{"compound": "AuIrSc2C", "space_group": "P4/mmm, tetragonal", "method": "r2SCAN", "volume per atom [A^3/atom]": 16.3}